Calculated properties

InTlCl<sub>6</sub> in R-3 was studied in DFT-r2SCAN, where its elastic constant C<sub>33</sub> equals 57.02 GPa, its elastic constant C<sub>44</sub> equals 21.24 GPa, its ν<sub>VRH</sub> equals 0.258, its longitudinal sound speed in the polycrystalline material equals 3.391 km/s, its polycrystalline shear wave velocity equals 1.935 km/s and its θ<sub>D</sub> from elastic constants equals 217.4 K.